DFT (PBE) predicts that CoGe4Ni (space group R-3m) has a density of states within about 0.2 eV of the Fermi level of 0.323 states/eV per atom.
DFT-LDA gives Ni6Ge2P (space group P-62m) (+2% biaxial strain in the (0001) plane) a density of states within about 0.2 eV of the Fermi level of 0.208 states/eV per atom, an energy relative to the unstrained cell of 3.396 meV/atom and a mean in-plane stress, positive in tension of 2.171 GPa.
r2SCAN meta-GGA predicts that C2FMg2Mo (space group P-6m2) has a density of states within about 0.2 eV of the Fermi level of 0.533 states/eV per atom.
r2SCAN+rVV10 predicts that BePbS2 (space group R-3m) has a density of states within about 0.2 eV of the Fermi level of 0.058 states/eV per atom.
r2SCAN meta-GGA gives Mn2OSe (space group I-4m2) (remark: not the ground state) a density of states within about 0.2 eV of the Fermi level of 0.421 states/eV per atom, a mean Fermi velocity of 2.188 10⁵ m/s, a spin polarisation near the Fermi level of -31.34 % and a largest spin moment on one atom of 3.256 μB.
r2SCAN+SOC gives Bi2GaTl (space group P4/mmm) a density of states within about 0.2 eV of the Fermi level of 0.462 states/eV per atom and a mean Fermi velocity of 5.687 10⁵ m/s.
DFT (PBE) predicts that Fe2Ni2PdPt (space group P2/m) (shear strain of +0.75% between the [001] and [010] directions) has a density of states within about 0.2 eV of the Fermi level of 0.865 states/eV per atom, a spin polarisation near the Fermi level of -57.91 %, a largest spin moment on one atom of 2.901 μB, an energy relative to the unstrained cell of 0.141 meV/atom and a shear stress of 0.466 GPa.
DFT-LDA gives a two-dimensional (2D) nanosheet of Te2Zr (both in-plane lattice constants changed by +3%) (remark: doubtful) a density of states within about 0.2 eV of the Fermi level of 0.289 states/eV per atom.